Calculated properties

AsTaO4 (Pc, no. 7) by MACE-MPA-0 (machine-learned potential) -> ΔEf -2.28 eV/atom